Simulation summary

SrCu₂GeSe₄ (space group No. 40)
functional: r²SCAN
theoretical density: 5.24 g/cc
energy relative to competing phases: 12 meV per atom
cohesive energy per atom: 3.76 eV/atom
experiment: density 5.279 g/cm³ (orthorhombic, single crystal, from X-ray cell)

Na3AuO (space group Pm-3m)
functional: r²SCAN
net magnetic moment μ: 0.0 μB/atom

Fe-Pt-Ga compound Fe₃Pt₄Ga (space group No. 123)
functional: r²SCAN
heat of formation: -0.4 eV/atom

NbSiSb (space group No. 129)
functional: r²SCAN
heat of formation: -0.5 eV/atom

Ba2Ag5Sn3 (space group Ibam)
functional: r²SCAN+rVV10
net magnetic moment μ: 0.0 μB/atom

CsLu₂CuSe₄ (cesium lutetium copper selenide) (space group No. 63), (131) facet
functional: r²SCAN
surface energy: 0.5 J/m²

MgCd₂Te₃ (magnesium cadmium telluride) (space group No. 9)
functional: r²SCAN+rVV10
shear modulus: 13 GPa
Young's modulus E: 36 GPa

Ag₃P₁₁ (silver phosphide) (space group No. 8), (111̄) facet
functional: r²SCAN
remark: may be polar
surface energy: 0.5 J/m²

La2SnTe (space group C2/c), (22-1) surface
functional: r²SCAN+rVV10
surface energy: 0.9 J/m²

(202̄1) WC-type TaN surface
functional: GGA-PBEsol
surface energy: 3.3 J/m²

Co2AuTe4 (space group C2/m), (102) surface, no spin
functional: r²SCAN+rVV10
surface energy: 0.5 J/m²

Mn-Pd compound MnPd₇ (space group No. 225), (100) facet
functional: r²SCAN
surface energy: 1.8 J/m²

AgAuSc₂O₄ (silver gold scandium oxide) (space group No. 164)
functional: r²SCAN
static εr: 13

(110) ordered CdTe₀.₂₅S₀.₇₅ surface (space group No. 121)
functional: r²SCAN+rVV10
surface energy: 0.5 J/m²

CrHfTe₄ (chromium hafnium telluride) (space group No. 10), scheme: MBD-FI, parts: layers
functional: HSE06+TS (on r²SCAN+rVV10's structures)
exfoliation energy per unit area (HSE06+TS-vdW): 24.05 meV Å⁻²

Sc4CoZn3 (space group P4/mmm)
functional: revTPSS
heat of formation: -0.4 eV/atom